Computed values

HSE12s run on monoclinic HgAg2SiSe3Te (space group Cm), under biaxial strain of +1.5% in the (010) plane finished: calculated band-gap energy = 0.8 eV
r²SCAN run on rhombohedral Pb4CdS4Se (space group R3m), uniaxial strain ε = +1.5% along [11-20] finished: hole eff. mass (directional harmonic avg.) = 0.252 m₀, elastic strain energy = 0.960 meV/atom, uniaxial stress (+ tensile, − compressive) = 0.829 GPa
r2SCAN+SOC run on hexagonal PdZr6Se2 (space group P-62m), under 15 GPa pressure finished: mean atomic volume = 18 Å³ per atom
PET-OMat-S (machine-learned potential) run on VTiTaB3 (space group Imm2) finished: Hill-averaged shear modulus G_H = 107.1 GPa, VRH-averaged elastic modulus E = 276.5 GPa, Poisson's ratio (Hill) = 0.291, polycrystalline P-wave velocity = 6.854 km s⁻¹, transverse wave speed c_T in a polycrystalline solid = 3.724 km s⁻¹, θ_D^el = 553.1 K
PBEsol+DMFT run on rhombohedral Al3Co2Fe3 (space group R3m), under 12 GPa pressure finished: largest local d moment surviving at long times in the paramagnet = 2.198 μB, highest instantaneous on-site magnetic moment of the d electrons = 2.523 μB
GGA-PBEsol run on Ca4O2TeSe (space group Amm2) finished: E_onset (α = 10 μm⁻¹) = 3.173 eV, R(589 nm) = 20.03 %, optical constant n at 589 nm = 2.617, optical extinction coefficient at a wavelength of 589 nm = 0.083, optical constant n at 193 nm = 1.551, optical extinction coefficient at a wavelength of 193 nm = 1.951
r²SCAN run on trigonal Ni2SrO6 (space group P-31m) finished: ΔH_f = -1.2 eV atom⁻¹
r²SCAN run on Ti5Se4 (space group I4/m) finished: bulk modulus B_0 = 90 GPa